First-principles data

Within r2SCAN+rVV10, the AuGa5Te8 (001) surface (space group No. 111) is found to have a surface energy of 0.2 J/m2.

YAg3OBr3Cl (space group No. 129) was studied in r²SCAN, where its shear modulus equals 14 GPa and its Young's modulus equals 38 GPa.

Li4PdAu3 (space group Im-3m) was studied in r2SCAN, for the best-conducting or the mean polarisation, where its energy of the lowest plasmon for the best-conducting or the mean polarisation equals 7.79 eV.

Al4Si3O12 (space group I-42d) (compare: mixture) was studied in LDA, where its volume in LDA equals 9.15 Å³ per atom and its formation energy in LDA equals -3.281 eV per atom.

KHf2Ni2Bi2Sb (space group P3m1) was studied in r²SCAN, where its formation energy equals -0.5 eV/atom.

Within Boltzmann equation in r2SCAN, TcAlGe (space group I4mm) (temperature: 300) is found to have a mean lattice thermal conductivity in r2SCAN at 300 K of 19.4 W/(m K), a lattice thermal conductivity in its worst direction at 300 K by the Boltzmann equation in r2SCAN of 15.11 W/(m K), a ratio of the best direction's lattice thermal conductivity to the worst's at 300 K by the Boltzmann equation in r2SCAN of 1.42, a mean width of the phonons, as a share of their frequency, at 300 K by the Boltzmann equation in r2SCAN of 0.54 % and a share of the lattice thermal conductivity that is tunnelling between modes at 300 K by the Boltzmann equation in r2SCAN of 0.47 %.

CuAu-type In0.5Ga0.5P was studied in an optimally tuned hybrid (PBE-based, with a spin-orbit correction), where its computed excess of the least direct gap over the band gap, by the optimally tuned hybrid equals 0.00 eV.

Within r2SCANh, of the electrons alone, at long wavelengths, Ba2LaAgTi4O12 (space group No. 38) is found to have a birefringence of 0.082 and a refractive index of 2.326.